Computed values

Within GGA-PBEsol, AlNb [I4_1/amd] is found to have a density of states within about 0.2 eV of the Fermi level of 0.544 states/eV per atom, a mean Fermi velocity of 4.335 10⁵ m/s, a Drude plasma energy (mean over directions) of 4.264 eV, a Drude plasma energy (in the basal plane) of 3.600 eV, a Drude plasma energy (along c) of 5.350 eV and a resistivity times mean free path, ρλ (mean over directions) of 13.15 10⁻¹⁶ Ω m².
fcc platinum was studied in RPBE, where its density of states within about 0.2 eV of the Fermi level equals 1.766 states/eV per atom, its mean Fermi velocity equals 4.354 10⁵ m/s, its Drude plasma energy (mean over directions) equals 8.866 eV and its resistivity times mean free path, ρλ (mean over directions) equals 3.454 10⁻¹⁶ Ω m². Measurements on it find a plasma energy of 5.1 eV.